{"formula": "La replacing Hf in the TiN(001)/m-HfO₂(010)/TiN(001) stack with 3.7 additional O per square nanometre", "case": "in m-HfO₂, 8.4 Å from the outermost atomic plane of the electrode at interface 1, coordinated by 7 O, 9.4×10¹³ cm⁻²", "xc": "LAK", "remark": "one site in one model", "equilibrium defect charge state at the electrode's Fermi level [e]": -1, "number of electrons donated to the metal gate by the defect, Bader partitioning": -0.42, "Bader charge of the La atom [e]": 2.17}
{"formula": "elementary step RuF₅* → RuF₄* + F* on RuAl(100) (Al termination) with C₂H₅ pre-adsorbed at 4.7 per nm²", "case": "slab cell with a surface area of 1.07 nm²", "xc": "r2SCAN+rVV10//rev-vdW-DF2", "remark": "the same calculation in rev-vdW-DF2 missed its lab check on clean surfaces' barriers; the layer rearranges into a higher form than its reference, and a lower one may exist; it may split as it lands", "activation energy from the adsorbed reactant [eV]": 1.02}
{"formula": "bilayer of BiTeI (Te-Bi-I from the bottom) in AbC AbC stacking", "case": "bottom-up stacking notation, uppercase anions", "xc": "DFT-LDA", "remark": "not checked against measurements", "calculated bandgap [eV]": 1.2}
{"formula": "aluminium nitride (AlN)", "case": "Hf_Al-S_N associate, minimum-energy configuration at every charge state", "xc": "HSE06 hybrid DFT", "remark": "not checked against measurements", "Fermi level above EV at which the stable charge state changes between +1 and 0, for a hydrostatic volume change of -1.5% [eV]": 4.610, "Fermi level above EV at which the stable charge state changes between +1 and 0, for a hydrostatic volume change of +1.5% [eV]": 4.588, "(+1/0) charge transition level above the VBM at -2% biaxial strain in the (001) plane [eV]": 4.668, "(+1/0) charge transition level above the VBM at +2% biaxial strain in the (001) plane [eV]": 4.500, "thermodynamic transition level (+1/0) relative to the valence band maximum, uniaxial stress along [100] giving -1% strain, energetically preferred orientation [eV]": 4.633, "thermodynamic transition level (+1/0) relative to the valence band maximum, uniaxial stress along [100] giving +1% strain, energetically preferred orientation [eV]": 4.601}
{"formula": "near-interface N vacancy complexed with 2 H atoms for Si₃N₄ on the polar faces of GaN", "case": "1.5 Å into amorphous Si₃N₄ from interface 1 (Ga face, (0001), of GaN)", "xc": "HSE06 hybrid DFT", "remark": "one site in one model; the defect moves or rebonds away from this site; its rebonding leaves an atom further out short of a bond; not checked against measurements", "total binding energy with respect to 2 isolated H atoms (positive = stable), with the charge state held at 0 [eV]": 4.98}
{"formula": "TaN", "sg": "P-62m", "case": "Sn on Ta's site, the lowest of the inequivalent sites", "xc": "PBEsol on r2SCAN geometries", "remark": "not checked against measurements; may not be converged with the cell's size", "defect formation energy of dissolved Sn, chemical potentials fixed by bulk Sn and bulk Ta [eV]": 3.91}
{"formula": "amorphous In-Zn oxide (In:Zn = 1:1)", "case": "O atom (bonded to 4 In and 1 Zn; to 3 In and 1 Zn without the defect; 3.89 Å from the defect) at an O vacancy with one H 2.2 Å away (charge -1; as H on metal; the missing O was bonded to 2 In and 1 Zn; the metals nearest to the vacant site are In at 1.6 Å, In at 1.8 Å, Zn at 2.3 Å, In at 3.2 Å and In at 3.3 Å)", "xc": "r2SCAN meta-GGA", "remark": "such values missed their lab check; a learned potential made the glass; the structure isn't a minimum in HSE06; it may ionize in a larger cell; metals trap two of the electrons, and in HSE06 such forms are almost never as stable as charge +1; the sign means little, as η is near 1", "NQCC C_Q for ¹⁷O [MHz]": -1.41, "EFG asymmetry parameter η": 0.94}
{"formula": "zircon-type hafnium orthosilicate", "case": "La_Hf-Hᵢ associate, minimum-energy configuration at every charge state", "xc": "HSE06 hybrid DFT", "remark": "not checked against measurements", "(+1/0) thermodynamic transition level above the valence band edge [eV]": 0.26, "∂(ε(+1/0) − E_VBM)/∂P [meV/GPa]": 2, "pressure dependence of the (+1/0) level depth below EC, d(EC − ET)/dP [meV/GPa]": 22}
{"formula": "perovskite-type BaTiO₃ in which neodymium replaces 1 of the barium atoms and aluminum replaces 1 of the titanium atoms in 8 formula units", "case": "R3m, one SQS, σij = 0", "xc": "r2SCAN+rVV10", "remark": "not checked against measurements", "average bond length dav of Ba [angstrom]": 2.814, "d_min of Ba bonds [angstrom]": 2.751, "effective coordination number of Ba": 11.9, "Δr_max(Ba) from the ideal site [angstrom]": 0.07, "average bond length dav of Nd [angstrom]": 2.657, "d_min of Nd bonds [angstrom]": 2.498}
{"formula": "magnesium aluminum oxide (MgAl₂O₄)", "sg": "Fd-3m, #227", "case": "spinel, (111)[-1-12] shear, all other stress components relaxed", "xc": "r2SCAN meta-GGA", "remark": "on a k-mesh that may miss the band edges", "calculated E_gap (shear strain = 17.5%) [eV]": 5.69, "calculated E_gap (shear strain = 21%) [eV]": 5.52}
{"formula": "the reaction Si2H6* → 2 SiH3* on Rh(211) precovered with 1.7 hfac per nm²", "case": "1.78 nm² cell, hfac: hexafluoroacetylacetonate", "xc": "rev-vdW-DF2", "remark": "this method missed its lab check on clean surfaces' barriers; an adsorbed state may be short-lived; the layer has a lower arrangement that the search missed; the layer rearranges into a higher form than its reference, and a lower one may exist; the search may have missed a lower arrangement of the layer; the path may rise further; only an estimate, as no saddle converged", "activation energy of the reverse reaction from the separately adsorbed products [eV]": 4.92}
{"formula": "hydroxylated α-Al₂O₃(0001) termination with 15.3 μ-OH/nm²", "case": "Al atom (in CH2Al; bonded to C, and to 3 O of the surface) of the adsorbed product of the step O-AlMe2* → O-Al(CH2)* + CH4 (earlier: AlMe3 monomer binds at O-H and loses Me as CH4), areal coverage of 0.73 per square nanometer", "xc": "r2SCAN ΔSCF on r2SCAN+rVV10 geometries", "remark": "its lab check passed, but had no case like this; the product may have lower forms", "XPS chemical shift of Al 2p3/2 from the substrate component [eV]": -0.86, "Al 2p3/2 core-level shift excluding final-state screening, relative to the same line of the substrate [eV]": -0.94, "core-hole screening contribution to the Al 2p3/2 BE shift relative to the substrate signal [eV]": 0.08}